First-principles data

| Compound | Space group | Functional | Remark | Result |
|---|---|---|---|---|
| YMnGe2 | Pbam | r²SCAN | the magnetic order is undecided | net magnetization 0.88 μ_B/atom |
| Na2S4O6·2H2O | C2, monoclinic | r²SCAN | - | rigidity modulus 10 GPa; tensile modulus 25 GPa |
| C4RuSc3 (101) surface | Immm, orthorhombic | r²SCAN | - | surface formation energy 2.14 J m⁻² |
| InOTi3 | Pm-3m, cubic | r²SCAN | - | bulk modulus B0 138 GPa |
| Er6MnTe2 | P-62m | r²SCAN | - | mass density 9.17 g/cm³; formation energy with respect to competing phases -7 meV/atom; total density of states (TDOS) at EF 0.53 per eV per atom |
| Cs2Na(CO3)F | C2 | diffusion Monte Carlo on cohesion (with LDA's fixed nodes, against r²SCAN) | - | diffusion Monte Carlo correction to the cohesive energy -0.03 eV per atom |
| Gd4NaS5 | I4/m, tetragonal | r²SCAN | - | mass density 6.14 g/cm³; formation energy with respect to competing phases 5 meV/atom; atomization energy per atom 5.39 eV per atom; total density of states (TDOS) at EF 0.35 per eV per atom |
| CdF6K2Zn | Fm-3m, cubic | HSE | - | calculated lowest direct bandgap 5.60 eV; calculated Eg (with SOC) 5.59 eV |